DFT results

DFT-PBEsol run on CaPbCl4 (P4/mmm, no. 123) finished: hole eff. mass (directional harmonic avg.) = 1.134 m_e, Voigt–Reuss–Hill shear modulus = 12.99 GPa, Young's modulus (Voigt–Reuss–Hill average) = 35.43 GPa, c11 = 59.77 GPa, c12 = 44.16 GPa
DFT (r2SCAN) run on MgGa2Se4 (I-4) finished: hole eff. mass (directional harmonic avg.) = 0.953 m_e
DFT-PBEsol run on ordered Mg0.25Hg0.25Zn0.5S (P-4m2, no. 115) finished: hole eff. mass (directional harmonic avg.) = 0.394 m_e, Voigt–Reuss–Hill shear modulus = 23.66 GPa, Young's modulus (Voigt–Reuss–Hill average) = 63.60 GPa, c11 = 107.3 GPa, c12 = 36.74 GPa
DFT (r2SCAN) run on SrCaNCl (R-3m) (remark: doubtful) finished: hole eff. mass (directional harmonic avg.) = 2.723 m_e